spinel CoCr2O4 / r2SCAN+rVV10 / crystallographic density Dx: 5.29 g/cm³ / formation energy ΔEcp relative to the most competing phases: -34 meV/atom / cohesive energy (E_coh): 5.58 eV/atom [measured: density = 5.14 g/cm³ (cubic)]
6H-SrIrO3 / DFT (r2SCAN) / crystallographic density Dx: 8.57 g/cm³ / formation energy ΔEcp relative to the most competing phases: 37 meV/atom / cohesive energy (E_coh): 5.30 eV/atom
Fe4Co5 [I4/mmm] / r2SCAN+rVV10 / crystallographic density Dx: 8.50 g/cm³ / formation energy ΔEcp relative to the most competing phases: -2 meV/atom / cohesive energy (E_coh): 5.16 eV/atom / DOS at the Fermi level: 0.33 per eV per atom
TlScTiO4 [P4/nmm] / r2SCAN+rVV10 / crystallographic density Dx: 6.33 g/cm³ / formation energy ΔEcp relative to the most competing phases: 117 meV/atom / cohesive energy (E_coh): 6.16 eV/atom
TiRh4Be3 [P4/mmm, #123] / DFT (r2SCAN) / crystallographic density Dx: 8.69 g/cm³ / formation energy ΔEcp relative to the most competing phases: -13 meV/atom / cohesive energy (E_coh): 5.50 eV/atom / DOS at the Fermi level: 0.29 per eV per atom
Cu8Ga7RhO16 [P1, #1] / DFT (r2SCAN) / crystallographic density Dx: 5.97 g/cm³ / formation energy ΔEcp relative to the most competing phases: 203 meV/atom / cohesive energy (E_coh): 4.40 eV/atom
Y2ThCo [Pnma, #62] / DFT (r2SCAN) / crystallographic density Dx: 7.25 g/cm³ / formation energy ΔEcp relative to the most competing phases: -23 meV/atom / cohesive energy (E_coh): 4.84 eV/atom / DOS at the Fermi level: 0.87 per eV per atom
Ba3NiNb2O9 [P-3m1, #164] / DFT (r2SCAN) / crystallographic density Dx: 6.54 g/cm³ / formation energy ΔEcp relative to the most competing phases: -42 meV/atom / cohesive energy (E_coh): 6.24 eV/atom [measured: density = 6.554 g/cm³ (1:2 ordered hexagonal perovskite, theoretical density from lattice parameters)]
MoP2O7 [C2, #5] / r2SCAN+U / crystallographic density Dx: 3.71 g/cm³ / formation energy ΔEcp relative to the most competing phases: 20 meV/atom
GeSb3S6 [Cmc21] / r2SCAN+rVV10 / crystallographic density Dx: 4.41 g/cm³ / formation energy ΔEcp relative to the most competing phases: 73 meV/atom / cohesive energy (E_coh): 3.35 eV/atom / DOS at the Fermi level: 0.04 per eV per atom
Ti47WIn16 [Cm, #8] / DFT (r2SCAN) / crystallographic density Dx: 6.07 g/cm³ / formation energy ΔEcp relative to the most competing phases: 14 meV/atom / cohesive energy (E_coh): 4.35 eV/atom / DOS at the Fermi level: 0.68 per eV per atom
PrAg8Al4 [I4/mmm] / DFT (r2SCAN) / crystallographic density Dx: 7.93 g/cm³ / formation energy ΔEcp relative to the most competing phases: -7 meV/atom / DOS at the Fermi level: 0.34 per eV per atom
AgIn2AsTe2 [I-4m2, #119] / r2SCAN+rVV10 / crystallographic density Dx: 5.84 g/cm³ / formation energy ΔEcp relative to the most competing phases: 11 meV/atom / cohesive energy (E_coh): 3.07 eV/atom
ordered Cd0.75Zn0.25Se [P-43m, #215] / DFT (r2SCAN) / crystallographic density Dx: 5.49 g/cm³ / formation energy ΔEcp relative to the most competing phases: 9 meV/atom / cohesive energy (E_coh): 2.63 eV/atom
Ba16Co15CrO48 [P-1, #2] / r2SCAN+U / crystallographic density Dx: 6.06 g/cm³ / formation energy ΔEcp relative to the most competing phases: 13 meV/atom
MgInF5 [C2/c, #15] / DFT (r2SCAN) / crystallographic density Dx: 3.90 g/cm³ / formation energy ΔEcp relative to the most competing phases: 134 meV/atom / cohesive energy (E_coh): 4.33 eV/atom